At the scalar-relativistic r2SCAN level, a pair of neutral Li and Kr atoms in vacuum (lowest-energy state found, μ > 0 for Kr(δ+) polarity) shows a dipole moment μ at an interatomic distance of 1.4 Å of 3.62 D, a dipole moment μ at an interatomic distance of 1.5 Å of 3.76 D, a dipole moment μ at an interatomic distance of 1.6 Å of 3.86 D, a dipole moment μ at an interatomic distance of 1.8 Å of 3.99 D, a dipole moment μ at an interatomic distance of 2 Å of 3.95 D and a dipole moment μ at an interatomic distance of 2.2 Å of 3.76 D. According to scalar-relativistic r2SCAN, a pair of neutral B and Sn atoms in vacuum (lowest-energy state found, μ > 0 for Sn(δ+) polarity) has a dipole moment μ at an interatomic distance of 0.125 Å of 0.94 D, a dipole moment μ at an interatomic distance of 0.15 Å of -0.24 D, a dipole moment μ at an interatomic distance of 0.2 Å of -0.73 D, a dipole moment μ at an interatomic distance of 0.25 Å of 0.67 D, a dipole moment μ at an interatomic distance of 0.3 Å of 0.50 D and a dipole moment μ at an interatomic distance of 0.35 Å of 0.11 D. According to scalar-relativistic r2SCAN, an isolated pair of neutral Se and Mo atoms (lowest electronic state found, positive if the Mo end is positive) has a dipole moment μ at an interatomic distance of 1.3 Å of -0.85 D, a dipole moment μ at an interatomic distance of 1.4 Å of -0.58 D, a dipole moment μ at an interatomic distance of 1.5 Å of 0.00 D, a dipole moment μ at an interatomic distance of 1.6 Å of 0.44 D, a dipole moment μ at an interatomic distance of 1.8 Å of 1.88 D and a dipole moment μ at an interatomic distance of 2 Å of 2.84 D. At the ωB97M-V without VV10//ωB97X-D3(BJ) level, gaseous Y(OH)3 (name: trihydroxoyttrium) shows a μ of 0.01 D. According to ωB97X-D3(BJ), gaseous Nb(SiBrCl2)Br4 has a dipole moment μ of 0.22 D. At the PBE0-D3(BJ) level, gaseous Pb(NMe2)3 shows an electric dipole moment of 1.96 D, a highest occupied molecular orbital (HOMO) energy of -5.14 eV, a calculated ε_LUMO − ε_HOMO of 2.38 eV, a zero-point energy (ZPE) of 633.6 kJ/mol, a standard absolute molar entropy, 298 K of 533 J/(mol K) and a harmonic IR peak position of the most intense band of 2911 cm-1. According to PBE0-D3(BJ), gaseous ScI (remark: a ground state's spin is unsure) has an electric dipole moment of 3.99 D, a highest occupied molecular orbital (HOMO) energy of -4.96 eV, a calculated ε_LUMO − ε_HOMO of 2.73 eV, a zero-point energy (ZPE) of 1.6 kJ/mol, a standard absolute molar entropy, 298 K of 254 J/(mol K) and a harmonic IR peak position of the most intense band of 263 cm-1. At the scalar-relativistic r2SCAN level, a pair of neutral Sr and Tc atoms in vacuum (lowest-energy state found, μ > 0 for Tc(δ+) polarity) shows a dipole moment μ at an interatomic distance of 0.3 Å of -2.12 D, a dipole moment μ at an interatomic distance of 0.35 Å of 2.89 D, a dipole moment μ at an interatomic distance of 0.4 Å of 4.55 D, a dipole moment μ at an interatomic distance of 0.45 Å of 0.97 D, a dipole moment μ at an interatomic distance of 0.5 Å of 0.94 D and a dipole moment μ at an interatomic distance of 0.6 Å of 0.52 D. At the scalar-relativistic r2SCAN level, an isolated pair of neutral Sc and Hg atoms (lowest electronic state found, positive if the Hg end is positive) shows a dipole moment μ at an interatomic distance of 1.3 Å of -5.46 D, a dipole moment μ at an interatomic distance of 1.4 Å of -5.95 D, a dipole moment μ at an interatomic distance of 1.5 Å of -6.34 D, a dipole moment μ at an interatomic distance of 1.6 Å of -2.73 D, a dipole moment μ at an interatomic distance of 1.8 Å of -2.24 D and a dipole moment μ at an interatomic distance of 2 Å of -1.78 D. At the rev-vdW-DF2 level, gaseous Zr(C13H14Si)(NMe2)2 (C13H14Si has SMILES c1c[cH-]c([Si]2(c3cc[cH-]c3)CCC2)c1) (from the crystal with space group P-1, 2 formula units per primitive cell) shows a dipole moment μ of 0.09 D, a d_avg(Zr–N) of 2.098 angstrom and a d_avg(Zr–C) of 2.583 angstrom. According to scalar-relativistic r2SCAN, an isolated pair of neutral Na and Cd atoms (lowest electronic state found, positive if the Cd end is positive) has a dipole moment μ at an interatomic distance of 1.8 Å of 0.25 D, a dipole moment μ at an interatomic distance of 2 Å of -0.06 D, a dipole moment μ at an interatomic distance of 2.2 Å of -0.39 D, a dipole moment μ at an interatomic distance of 2.4 Å of -0.68 D, a dipole moment μ at an interatomic distance of 2.6 Å of -0.91 D and a dipole moment μ at an interatomic distance of 2.8 Å of -1.08 D. According to ωB97M-V without VV10//ωB97X-D3(BJ), gaseous SnBr3 (name: tin tribromide) has a μ of 1.64 D. At the ωB97M-V without VV10//ωB97X-D3(BJ) level, gaseous Si(NH2)(OMe)3 (name: aminotrimethoxysilane) shows a μ of 1.12 D. According to scalar-relativistic r2SCAN, a pair of neutral Ca and As atoms in vacuum (lowest-energy state found, μ > 0 for As(δ+) polarity) has a dipole moment μ at an interatomic distance of 0.5 Å of -3.09 D, a dipole moment μ at an interatomic distance of 0.6 Å of -3.49 D, a dipole moment μ at an interatomic distance of 0.7 Å of -3.54 D, a dipole moment μ at an interatomic distance of 0.8 Å of -3.49 D, a dipole moment μ at an interatomic distance of 0.9 Å of -4.41 D and a dipole moment μ at an interatomic distance of 1 Å of -4.33 D. According to ωB97M-V without VV10//ωB97X-D3(BJ), gaseous TeI (name: tellurium monoiodide) has a μ of 0.52 D. At the PBE0-D3(BJ) level, gaseous ScCp2(OH) shows an electric dipole moment of 1.32 D, a highest occupied molecular orbital (HOMO) energy of -6.33 eV, a calculated ε_LUMO − ε_HOMO of 5.04 eV, a zero-point energy (ZPE) of 476.2 kJ/mol, a standard absolute molar entropy, 298 K of 450 J/(mol K) and a harmonic IR peak position of the most intense band of 804 cm-1. According to ωB97M-V without VV10//ωB97X-D3(BJ), gaseous SnMe3(OSiH3) (name: trimethyl(siloxo)tin) has a μ of 2.84 D. According to ωB97M-V without VV10//ωB97X-D3(BJ), gaseous SbH2(iPr) (name: dihydrido(isopropyl)antimony) has a μ of 0.96 D. At the PBE0-D3(BJ) level, gaseous TiCl3(O2CH) shows an electric dipole moment of 2.63 D, a highest occupied molecular orbital (HOMO) energy of -9.21 eV, a calculated ε_LUMO − ε_HOMO of 5.52 eV, a zero-point energy (ZPE) of 74.5 kJ/mol, a standard absolute molar entropy, 298 K of 403 J/(mol K) and a harmonic IR peak position of the most intense band of 512 cm-1. According to ωB97X-D3(BJ), gaseous Mo(C2H5)Cp(CO)2 has a dipole moment μ of 3.97 D. According to ωB97X-D3(BJ), gaseous MoH(O)2Br has a dipole moment μ of 1.61 D. At the PBE0-D3(BJ) level, gaseous Zn(NHMe)2 shows an electric dipole moment of 0.67 D, a highest occupied molecular orbital (HOMO) energy of -6.06 eV, a calculated ε_LUMO − ε_HOMO of 5.59 eV, a zero-point energy (ZPE) of 280.6 kJ/mol, a standard absolute molar entropy, 298 K of 377 J/(mol K) and a harmonic IR peak position of the most intense band of 2983 cm-1. At the scalar-relativistic r2SCAN level, a pair of neutral Fe and Cs atoms in vacuum (lowest-energy state found, μ > 0 for Cs(δ+) polarity) shows a dipole moment μ at an interatomic distance of 2.2 Å of 6.27 D, a dipole moment μ at an interatomic distance of 2.4 Å of 6.59 D and a dipole moment μ at an interatomic distance of 2.6 Å of 6.79 D. At the PBE0-D3(BJ) level, gaseous TaCl4 shows an electric dipole moment of 0.00 D, a highest occupied molecular orbital (HOMO) energy of -5.84 eV, a calculated ε_LUMO − ε_HOMO of 2.72 eV, a zero-point energy (ZPE) of 12.6 kJ/mol, a standard absolute molar entropy, 298 K of 382 J/(mol K) and a harmonic IR peak position of the most intense band of 406 cm-1. According to ωB97X-D3(BJ), gaseous Ti(N(CH3)2)2(SiH3)Cl has a dipole moment μ of 4.27 D. At the ωB97M-V without VV10//ωB97X-D3(BJ) level, gaseous Si(vinyl)F (name: fluoro(vinyl)silicon) shows a μ of 2.12 D. At the ωB97M-V without VV10//ωB97X-D3(BJ) level, gaseous Ti(NH2)2(NMe2)2 (name: diamidobis(dimethylamido)titanium) shows a μ of 0.43 D. At the ωB97M-V without VV10//ωB97X-D3(BJ) level, gaseous COF2 (name: carbonyl fluoride) shows a μ of 1.08 D. According to ωB97M-V without VV10//ωB97X-D3(BJ), gaseous WF2Cl3 (name: trichlorodifluorotungsten) has a μ of 0.19 D. At the PBE0-D3(BJ) level, gaseous ZnCl(OEt) shows an electric dipole moment of 1.94 D, a highest occupied molecular orbital (HOMO) energy of -7.68 eV, a calculated ε_LUMO − ε_HOMO of 6.54 eV, a zero-point energy (ZPE) of 186.4 kJ/mol, a standard absolute molar entropy, 298 K of 363 J/(mol K) and a harmonic IR peak position of the most intense band of 1161 cm-1. At the PBE0-D3(BJ) level, gaseous YCp2I shows an electric dipole moment of 4.27 D, a highest occupied molecular orbital (HOMO) energy of -6.40 eV, a calculated ε_LUMO − ε_HOMO of 4.64 eV, a zero-point energy (ZPE) of 442.2 kJ/mol, a standard absolute molar entropy, 298 K of 473 J/(mol K) and a harmonic IR peak position of the most intense band of 804 cm-1. According to ωB97X-D3(BJ), gaseous Rh(CH3)(CO)4 has a dipole moment μ of 0.46 D.